Q: What does CAM-B3LYP give for Li3AgSi2O6 (space group P21) (on the lattice of Li3AgGe2O6)?
A: The calculated bandgap energy is 6.98 eV.

Q: What does mBEEF give for hcp Co (-1% axial strain in the [1-100] direction)?
A: The calculated bandgap energy is 0.00 eV.
In the lab, unstrained Co (P63/mmc) shows a band gap of 0 eV (a metal, no gap).

Q: What does r2SCAN+rVV10 give for NbFeNiSi₂ (space group I-4m2)?
A: The calculated bandgap energy is 0.00 eV.

Q: What does HSE06 give for HfTa₂NbC₄ (space group Pmm2) (constrained to the HfTa₂VC₄ lattice)?
A: The calculated bandgap energy is 0.00 eV.

Task: estimate the optPBE-vdW result for Mn₂AlGe (space group I4mm) (ε = +2% along [110], all other strain components zero).
Answer: calculated bandgap energy 0.00 eV

Task: estimate the PBEsol result for PbGe4SSe4 (space group R3m).
Answer: calculated bandgap energy 0.25 eV

Task: estimate the HISS result for Ti₂IrNi₃ (space group R-3m).
Answer: calculated bandgap energy 0.00 eV

Q: What does WC give for CuNi₃Al₄ (space group Cmmm)?
A: The calculated bandgap energy is 0.00 eV.

Task: estimate the r²SCAN result for wolframite-type InVO₄ (space group P2/c) (ε_biax = -1.5% in the (100) plane).
Answer: calculated bandgap energy 2.07 eV

Q: What does MS2 give for GaP?
A: The calculated bandgap energy is 1.94 eV.
As measured, it has a band gap of 2.25 eV (zincblende, indirect).

Task: estimate the HSE06 result for Pd₃B₂ (space group R-3c).
Answer: calculated bandgap energy 0.00 eV

Task: estimate the HSE06+D3(BJ) result for In₂Ga₂Te₃Se₃ (space group Cm).
Answer: calculated bandgap energy 1.09 eV